GGA-PBEsol predicts that a two-dimensional (2D) nanosheet of SnCdSe2 has a mean distance to the nearest neighbour of 2.655 Å, a height between the outermost atoms of 5.032 Å, a lattice constant a of 4.195 Å and a mean distance from the Cd site to its 4 nearest neighbours of 2.634 Å.